Simulation summary

Nb3Mo3C4 in P4mm
functional: PBEsol
V/N: 12.0 Å³/atom

2H-WSe2 in P63/mmc, -2% biaxial strain in the (0001) plane
functional: LDA
lowest optical-branch frequency at the BZ center (negative for an imaginary mode): 25.48 cm⁻¹

Si7C in P-43m
functional: PET-OMat-S (machine-learned potential)
V/N: 17.5 Å³/atom

ordered Si0.5Sn0.5 in P3m1, (0001) plane strained biaxially by -0.5%
functional: PBEsol
strain energy: 0.736 meV/atom
⟨σ∥⟩ (tension positive): -0.745 GPa